Task: estimate the SevenNet-l3i5 (machine-learned potential) result for cubic MgSc2Cd (Fm-3m, no. 225).
Answer: E_f -0.2 eV atom⁻¹

Q: What does DFT (PBEsol) give for orthorhombic MoAlSi (Fdd2, no. 43)?
A: The E_f is -0.4 eV atom⁻¹.

In experiments on MgAs4 (P41212), the formation enthalpy is -126 kJ/mol (298 K).
Q: What does TPSS give for monoclinic MgAs4 (P21/c, no. 14)?
A: The E_f is -0.3 eV atom⁻¹.

Task: estimate the r2SCAN meta-GGA result for rhombohedral Ca2RuGa3 (R-3m, no. 166).
Answer: E_f -0.5 eV atom⁻¹

Q: What does AM05 give for rhombohedral Ni2PdCu3P6 (R-3, no. 148)?
A: The E_f is -0.2 eV atom⁻¹.

Q: What does r2SCAN+rVV10 give for BaIr2Pd (R3m)?
A: The E_f is -0.2 eV atom⁻¹.

Task: estimate the DFT (PBEsol) result for tetragonal HfCo2Ag (P4/mmm, no. 123).
Answer: E_f -0.1 eV atom⁻¹

Task: estimate the DFT-LDA result for monoclinic CaSF (C2/m, no. 12).
Answer: E_f -3.0 eV atom⁻¹

Task: estimate the optB88-vdW result for monoclinic Sr4Zn2SbAsBi2 (Cm, no. 8) (remark: doubtful: it includes the strain energy of another functional's geometry).
Answer: E_f -0.9 eV atom⁻¹

Q: What does DFT-LDA give for tetragonal RuAl2 (I4/mmm, no. 139) (remark: doubtful: it includes the strain energy of another functional's geometry)?
A: The E_f is -0.7 eV atom⁻¹.

Q: What does PET-OMAD-S (machine-learned potential) give for orthorhombic In2STe2 (Imm2, no. 44)?
A: The E_f is -0.3 eV atom⁻¹.

Q: What does r2SCAN+D3(BJ) give for Pt3SeS5 (P3m1)?
A: The E_f is -0.5 eV atom⁻¹.

Task: estimate the PET-OMat-S+D3(BJ) (machine-learned potential) result for monoclinic Cd4Se2STe (Pm, no. 6).
Answer: E_f -0.5 eV atom⁻¹

Task: estimate the rSCAN result for YIrPO (P4/nmm).
Answer: E_f -2.2 eV atom⁻¹

Q: What does DFT-LDA give for rhombohedral In2Al3P3As2 (R3m, no. 160) (remark: doubtful: it includes the strain energy of another functional's geometry)?
A: The E_f is -0.4 eV atom⁻¹.

Task: estimate the mBEEF result for monoclinic Sr3Ca2ZnN3Cl3 (Cm, no. 8).
Answer: E_f -1.5 eV atom⁻¹

Task: estimate the MACE-MPA-0 (machine-learned potential) result for tetragonal CaGeN (P4/nmm, no. 129).
Answer: E_f -0.7 eV atom⁻¹

Task: estimate the MACE-MPA-0 (machine-learned potential) result for monoclinic Hg4SSe3 (Cm, no. 8).
Answer: E_f -0.2 eV atom⁻¹

Task: estimate the DFT-LDA result for SrZn2P4 (I4/mmm) (remark: doubtful: it includes the strain energy of another functional's geometry).
Answer: E_f -0.3 eV atom⁻¹

Task: estimate the r2SCAN meta-GGA result for monoclinic Cd2Sn2AsBiSb2 (C2, no. 5).
Answer: E_f -0.1 eV atom⁻¹

In experiments on ZnCu3 (phase not stated), the formation enthalpy is -30.1 kJ/mol (298 K).
Task: estimate the RPA@PBEsol result for cubic ZnCu3 (Fm-3m, no. 225) (remark: doubtful: it includes the strain energy of another functional's geometry).
Answer: E_f -0.1 eV atom⁻¹

Task: estimate the PET-OMat-S (machine-learned potential) result for Mg3ZnGe4As8 (P1).
Answer: E_f -0.2 eV atom⁻¹

Task: estimate the DFT (PBEsol) result for Ga3In2As4Sb (Cm).
Answer: E_f -0.2 eV atom⁻¹

Q: What does TM give for CaAg2SiSe2S2 (C2)?
A: The E_f is -0.8 eV atom⁻¹.

Q: What does optPBE-vdW give for triclinic CaHfSe3 (P-1, no. 2)?
A: The E_f is -1.5 eV atom⁻¹.

Task: estimate the r2SCAN+rVV10 result for rhombohedral Mg4HgS2Se3 (R3m, no. 160).
Answer: E_f -1.3 eV atom⁻¹

Q: What does DFT-LDA give for KNaBa2Br6 (R3)?
A: The E_f is -2.3 eV atom⁻¹.

Task: estimate the DFT (PBEsol) result for orthorhombic TlCuHfSe3 (Cmcm, no. 63).
Answer: E_f -0.8 eV atom⁻¹

Task: estimate the HSE06 hybrid DFT result for rhombohedral Sn2BiSbSe5 (R3m, no. 160) (remark: doubtful: it includes the strain energy of another functional's geometry).
Answer: E_f -0.3 eV atom⁻¹

Q: What does HSE06 hybrid DFT give for Sn4C3Ge (I-42m) (remark: doubtful: it includes the strain energy of another functional's geometry)?
A: The E_f is 0.8 eV atom⁻¹.

Task: estimate the PET-OMat-S (machine-learned potential) result for ZrPdGa (P-6m2).
Answer: E_f -0.7 eV atom⁻¹

Task: estimate the LAK result for tetragonal Ga2SbTe4 (I4/m, no. 87) (remark: doubtful: it includes the strain energy of another functional's geometry).
Answer: E_f -0.2 eV atom⁻¹